First-principles data

amorphous HfO2 film on a monolayer of WS2, S atom (bonded to 3 W at 2.36 to 2.37 Å; 3.2 Å from the defect's centre; 1.4 Å into the monolayer WS2 from the other interface) at an S vacancy (charge 0; 1.5 Å into the monolayer WS2 from the interface) in a stack / HSE06 ΔSCF on HSE06+D3(BJ) geometries (remark: atoms' shifts narrowly missed their lab check; one small model of the interface) / S 2p core-level shift relative to the same atom in the defect-free structure -0.10 eV
the reaction HCOOH* → HCO* + OH* on Ru(10-15) precovered with 8.9 O per nm², 1.35 nm² cell / RPBE//rev-vdW-DF2 (remark: the layer rearranges into a higher form than its reference, and a lower one may exist; the barrier may be too high, as the path starts above the reactants' lowest state; the search may have missed a lower arrangement of the layer) / reverse activation energy relative to the separately adsorbed products 1.20 eV
Cu2O in Pn-3m, Mg on Cu's site next to Na on Cu's site, charge +1, atom: Mg with 4 O at 1.96 to 2.07 Å, part of the defect / r2SCAN meta-GGA / ground-state partial charge on magnesium from Bader analysis 1.68 e
NbF5 + In(CH3)3 → Nb(CH3)F4 + In(CH3)2F TS (ligand exchange, gas phase), step 2 of 2 on the singlet surface / ωB97X-D3(BJ) / modulus of the imaginary frequency ω‡ 67 cm-1 / overall charge on the first reactant's atoms by Hirshfeld (stockholder) partitioning -0.29 e